crystal, case, functional, remark, result
gas-phase ion-pair formation e⁻ + MgCl(OEt) → Mg(OEt)⁺ + Cl⁻ + e⁻, -, B2GP-PLYP-D3(BJ)//ωB97X-D3(BJ), not checked against measurements, thermodynamic threshold energy at 0 K 8.52 eV
amorphous TiO2 with 4.1 OH per 100 Å² of surface, "HfCl4 adsorbed on a full inhibitor layer of acetic acid (bound by AcOH + OH* → C2H3O2* + H2O; 4.1 per nm²), less one molecule per cell,, cell footprint 1.46 nm²", transition-state theory on optB88-vdW//r2SCAN+rVV10, not checked against measurements; one patch of a glass that a learned potential made; with estimated vibrations, Arrhenius activation energy of molecular desorption at 250 °C 1.19 eV; base-10 logarithm of the rate constant for desorption of the intact molecule in s⁻¹ at 150 °C 3.1; base-10 logarithm of the rate constant for desorption of the intact molecule in s⁻¹ at 250 °C 5.9; base-10 logarithm of the rate constant for desorption of the intact molecule in s⁻¹ at 350 °C 7.7
"Si0.5Ge0.5(100)-(2×1), with one H on each dimer atom", "etch step H2O2(g) → H2O (near the surface, with no covalent bond to it) + O (on its neighbour Ge and the site's own Si), with the surface's Ge-Si parted (the first reaction of H2O2 near the Si-Ge dimer bond of (*Ge)2(*GeH)SiH), at a site where one Si atom starts bonded to H at 1.49, Ge at 2.38, Ge at 2.39, Ge at 2.44 Å, 1.22 nm² cell", r2SCAN+rVV10, this method missed its lab check on barriers; another bond may react more easily; one random arrangement of the alloy, "Ea from the adsorbed state 0.66 eV; ETS − E_separated reactants 0.39 eV; Eb,rev 4.64 eV; Ea,overall (largest rise from any state to a later one) 0.66 eV"
amorphous In-Zn-O with In:Zn = 2:1, "O atom (bonded to 5 In at 2.23 to 2.43 Å), sample 2, generated by quenching, no defect introduced", LAK on r2SCAN geometries, such values missed their lab check; a learned potential made the glass, ¹⁷O QCC (C_Q) 2.75 MHz